Calculations on RbGd2CuS4 in Cmcm (calculated at 300 K) with DFT-r2SCAN yield a phonon thermal conductivity of 3.1 W/(m K), an isotopically pure κ_ph of 3.1 W/(m K), a κ_ph with boundary scattering for 100 nm grains of 2.1 W/(m K), a thermal diffusivity due to phonons of 1.9 mm²/s, a C_V/V of 1.62 MJ/(m³ K) and a heat-capacity-weighted anharmonic phonon linewidth as a percentage of frequency of 1.9.

Calculations on ZnRuO4 in P2/c (calculated at 300 K) with DFT-r2SCAN yield an a-axis phonon thermal conductivity κ_ph of 4.3 W/(m K), a b-direction phonon thermal conductivity k_ph of 3.5 W/(m K) and a LTC along the c-axis of 7.5 W/(m K).